EAM (force field) run on FeCoPt2 (F-43m, #216) finished: G_VRH = 59.95 GPa, VRH-averaged elastic modulus E = 166.8 GPa, elastic constant C11 = 296.6 GPa, elastic constant C12 = 236.0 GPa, elastic constant C44 = 94.41 GPa, VRH Poisson's ratio = 0.392
MACE-MPA-0 (machine-learned potential) run on NbCo2Al (P4/mmm, #123) finished: G_VRH = 87.22 GPa, VRH-averaged elastic modulus E = 228.7 GPa, elastic constant C11 = 299.1 GPa, elastic constant C12 = 116.8 GPa, elastic constant C13 = 164.4 GPa, elastic constant C33 = 350.2 GPa
DFT-r2SCAN run on NaLaTi2O6 (sodium lanthanum titanate) (Fm-3m, #225), under 12 GPa pressure finished: G_VRH = 130.2 GPa, VRH-averaged elastic modulus E = 332.8 GPa, elastic constant C11 = 459.5 GPa, elastic constant C12 = 145.0 GPa, elastic constant C44 = 114.8 GPa
EAM (force field) run on Al (aluminum) (Fm-3m, #225) finished: G_VRH = 25.65 GPa, VRH-averaged elastic modulus E = 69.06 GPa, elastic constant C11 = 104.6 GPa, elastic constant C12 = 59.97 GPa, elastic constant C44 = 28.16 GPa [experimental value: shear modulus = 26 GPa (typical value), Young's modulus = 70 GPa (bulk), C11 = 108 GPa (fcc), C12 = 62.2 GPa (cubic, single crystal), C44 = 28.5 GPa (fcc)]
Stillinger-Weber (force field) run on ordered Hg0.4Zn0.6S0.8Se0.2 (R3m, #160) finished: G_VRH = 29.26 GPa, VRH-averaged elastic modulus E = 78.29 GPa, elastic constant C11 = 121.8 GPa, elastic constant C12 = 59.64 GPa, elastic constant C13 = 57.65 GPa, elastic constant C33 = 130.5 GPa
SevenNet-l3i5 (machine-learned potential) run on Nb5Al2C3 (R-3m, #166) finished: G_VRH = 78.90 GPa, VRH-averaged elastic modulus E = 207.2 GPa, elastic constant C11 = 290.1 GPa, elastic constant C12 = 128.6 GPa, elastic constant C13 = 135.9 GPa, elastic constant C33 = 277.5 GPa
MACE-MPA-0 (machine-learned potential) run on cubic perovskite lead hafnate finished: G_VRH = 86.55 GPa, VRH-averaged elastic modulus E = 222.4 GPa, elastic constant C11 = 318.5 GPa, elastic constant C12 = 99.31 GPa, elastic constant C44 = 73.87 GPa, VRH Poisson's ratio = 0.285
PET-MAD-S 1.6+D3(BJ) (machine-learned potential) run on HfTiI8 (P2) finished: G_VRH = 8.23 GPa, VRH-averaged elastic modulus E = 20.28 GPa
WC run on In3P2Sb (I-4m2, #119) finished: G_VRH = 25.93 GPa, VRH-averaged elastic modulus E = 67.60 GPa, elastic constant C11 = 97.98 GPa, elastic constant C12 = 29.94 GPa, elastic constant C13 = 45.23 GPa, elastic constant C33 = 79.93 GPa
PET-OMat-S (machine-learned potential) run on AgNa2N (P4/mmm) finished: G_VRH = 15.25 GPa, VRH-averaged elastic modulus E = 39.41 GPa, elastic constant C11 = 58.00 GPa, elastic constant C12 = 3.83 GPa, elastic constant C13 = 10.72 GPa, elastic constant C33 = 146.4 GPa
SevenNet-l3i5 (machine-learned potential) run on Ca3Ga (Fm-3m) finished: G_VRH = 3.35 GPa, VRH-averaged elastic modulus E = 9.64 GPa, elastic constant C11 = 27.11 GPa, elastic constant C12 = 25.07 GPa, elastic constant C44 = 7.00 GPa, VRH Poisson's ratio = 0.438
PET-MAD-S 1.6 (machine-learned potential) run on ordered GaP0.5As0.25Sb0.25 (Cm, #8) finished: G_VRH = 40.63 GPa, VRH-averaged elastic modulus E = 100.8 GPa, VRH Poisson's ratio = 0.241, empirically predicted hardness H_V = 6.135 GPa, longitudinal wave speed c_L in a polycrystal = 4.943 km s⁻¹, polycrystalline shear wave velocity = 2.887 km s⁻¹